Simulation summary

According to r²SCAN, ZrMnSi2 (Immm) has a logarithmic volume derivative of the magnetic moment of 2.37 and an incompressibility K of 131 GPa.

According to r²SCAN, Ho5In3 (I4/mcm) has a modulus of elasticity in shear of 26.4 GPa, a tensile modulus of 68.9 GPa, a Poisson's ratio of 0.31, a crystallographic density D_x of 8.83 g/cm^3, an incompressibility K of 58.2 GPa and an elastic anisotropy (universal index) of 2.1.

According to r²SCAN, FePd12Pt3 (P4/mmm) has a total magnetic moment per atom of 0.53 Bohr magnetons per atom.

At the r²SCAN level, Sr3Pd2Au2Si4 (Immm) shows an energy width ΔE of the hyperbolic window of 0.15 eV and an absorptive part ε_2 of the interband dielectric function averaged from 800 to 2500 nm of 27.

At the r²SCAN level, Mg4AuIn3 (P4/mmm) shows an absorption cross section per unit volume of a small sphere in water from 400 to 700 nm of 8.6 μm²/μm³ and an absorption cross section per unit volume of a small sphere in water from 700 to 1350 nm of 1.4 μm²/μm³.

At the r²SCAN level, Hf2WNi (P4/mmm) shows an orbital-resolved DOS at E_F for Hf 5d (eV⁻¹ per Hf atom) of 0.59, an orbital-resolved DOS at E_F for W 5d (eV⁻¹ per W atom) of 0.95 and an orbital-resolved DOS at E_F for Ni 3d (eV⁻¹ per Ni atom) of 0.50.

At the r²SCAN+U shifted to the HSE06 gap level, SrCo3(CO3)4 (R3) shows a n_⊥c (λ = 589 nm) of 1.83 and a n (E ∥ c, λ = 589 nm) of 1.63.

According to r²SCAN+U, Bi5CoFe4O15 (P1) has an E_above_hull of 16 meV/atom, a crystallographic density D_x of 7.71 g/cm^3 and a formation energy per atom including spin-orbit coupling of -1.385 eV/atom.

According to r²SCAN+rVV10, Li2PbCdBr6 (R3) has a m_n* parallel to the (001) plane of 0.88 m0 and a c-axis electron effective mass of 1.4 m0.

At the r²SCAN+rVV10 level, C11H10AgN3O3 (P2/c) shows a ΔE(VB1–VB2) of 0.00 eV.

At the r²SCAN level, NpSi2 (I41/amd) shows a highest spin moment in any atom-centred sphere of 3.60 μB.

According to r²SCAN+rVV10, YPSe4 (P21/c) has a mean Y Bader volume of 15.4 Å³, a mean P Bader volume of 14.4 Å³ and a mean Se Bader volume of 33.0 Å³.

According to r²SCAN+SOC, Cr3RhTe8 (R-3m) has a Cr orbital moment for magnetization along [0.15 −0.15 1] of 0.004 μB, a Rh orbital moment for magnetization along [0.15 −0.15 1] of 0.022 μB, a Cr orbital moment for magnetization along [1 −1 −0.07] of 0.009 μB and a Rh orbital moment for magnetization along [1 −1 −0.07] of -0.010 μB.

At the r²SCAN level, PmTb4N5 (I4/m) shows a conduction-band density-of-states effective mass of 0.49 m0, an effective density of states at the conduction band edge at 300 K of 8.7e+18 cm^-3, an energy separation to the next conduction band of 1.33 eV, an effective hole mass of 0.47 m0, a valence-band density-of-states effective mass of 1.2 m0 and a VB effective density of states at 300 K of 3.2e+19 cm^-3.

According to r²SCAN, ScMnAl (Amm2) has a ΔH_f of -0.39 eV/atom.

According to r²SCAN+rVV10, NaSbBr2Cl4 (P42/m) has a Sb 5s orbital occupancy per atom of 1.3, a normalized first moment of the occupied Sb 5s projected density of states about the VBM of -9.98 eV, a Sb 5p orbital occupancy per atom of 2.2, a Br 4p orbital occupancy per atom of 5.3, a normalized first moment of the occupied Br 4p projected density of states about the VBM of -1.06 eV and a Cl 3p orbital occupancy per atom of 5.4.